Simulation summary

Within r²SCAN+rVV10, the band of the symmetric C-H stretch of CH3 bonded to N (5 modes per cell) at the reacting site after the step N-H* + Hf(NMe2)4 → N-Hf(NMe2)3* + HNMe2 on AlN(10-10) surface with each top-layer Al capped by one NH2 and each top-layer N by one H (A_cell = 0.9 nm²) (remark: noisy force constants; the product may have lower forms) is found to have a harmonic wavenumber (intensity-weighted mean) of 2907 cm-1, an anharmonic wavenumber (Morse estimate) of 2774 cm-1 and a harmonic wavenumber with D in place of H of 2091 cm-1.